First-principles data

1. Ca5Y3Se8 (R-3m): r2SCAN+rVV10 width of hyperbolic range 0.00 eV, mean interband ε2 from 800 to 2500 nm 2.6
2. tetragonal HfZrCuIn (P4mm, tetragonal): r²SCAN width of hyperbolic range 0.00 eV, mean interband ε2 from 800 to 2500 nm 45
3. orthorhombic LaY3Pt2 (Pmc21, orthorhombic): r²SCAN width of hyperbolic range 0.00 eV, mean interband ε2 from 800 to 2500 nm 32
4. Zr3Ti (Imm2): r²SCAN width of hyperbolic range 0.00 eV, mean interband ε2 from 800 to 2500 nm 48
5. CaNi2Rh3 (P6/mmm): r²SCAN width of hyperbolic range 0.00 eV, mean interband ε2 from 800 to 2500 nm 56
6. tetragonal CoPd6Cu (P4/mmm, tetragonal): r²SCAN width of hyperbolic range 0.00 eV, mean interband ε2 from 800 to 2500 nm 44
7. tetragonal Sr2FeZrO6 (P4/mmm, tetragonal): r2SCAN+U width of hyperbolic range 0.03 eV, mean interband ε2 from 800 to 2500 nm 1.7
8. tetragonal Y4Mg3Ru (P4/mmm, tetragonal): r²SCAN width of hyperbolic range 0.00 eV, mean interband ε2 from 800 to 2500 nm 31